DFT results

When a bilayer of H-MoSTe (Te-Mo-S from the bottom) on H-MoSTe (S-Mo-Te from the bottom) sliding from AbA BcB to AbA CaC stacking (stacking notation starts at the bottom, capitals mark anions) is calculated with LDA (remark: not checked against measurements; the LDA lacks long-range dispersion), the interlayer binding energy is 11.93 meV/Å^2.
We ran LAK on r2SCAN geometries on an O atom (bonded to 1 In, 1 Ga and 2 Zn; 2.82 Å from the defect) (the lower in coupling of 2 such) at an O vacancy with one H 3.7 Å away (charge -1; as H on metal; the missing O was bonded to 1 In, 1 Ga and 2 Zn; the metals nearest to the vacant site are Ga at 1.2 Å, Ga at 1.7 Å, Ga at 2.8 Å, Zn at 3.0 Å and In at 3.3 Å) in amorphous InGaZnO4 (cooled at 3 K/ps) (remark: such values missed their lab check; a learned potential made the glass; it may ionize in a larger cell; metals trap two of the electrons, and in HSE06 such forms are almost never as stable as charge +1; the sign means little, as η is near 1) and found that its nuclear quadrupole coupling constant C_Q of ¹⁷O is -1.23 MHz.
We ran HSE on an Ag_C center in cubic diamond (C) (charge 0, spin 3/2, about Td symmetry, nucleus: C with 4 C at 1.52 to 1.55 Å, 3.93 Å from the atom with the most spin, mean of 12 alike) and found that its smallest-magnitude principal component of the carbon-13 HFC tensor is 10.1 MHz, its intermediate-magnitude principal value of the ¹³C hyperfine tensor is 10.1 MHz, its largest-magnitude principal value of the ¹³C hyperfine tensor is 14.5 MHz and its core-polarization correction to the ¹³C Fermi-contact hyperfine coupling is -1.22 MHz.
When an O atom (bonded to 1 In, 1 Ga and 1 Zn at 1.82 to 2.11 Å) in amorphous InGaZnO_x (In/Ga/Zn molar ratio 4/1/1) (pristine structure from quench run 5) is calculated with r²SCAN (remark: such values missed their lab check; a learned potential made the glass), the nuclear quadrupole coupling constant C_Q of ¹⁷O is 4.81 MHz and the η_Q is 0.45.